BEEF-vdW gives Ru5Rh3 (Amm2) a formation energy per atom of 0.0 eV per atom.

r2SCAN meta-GGA gives Pd4Cu2InSn (Cmmm) a formation energy per atom of -0.4 eV per atom.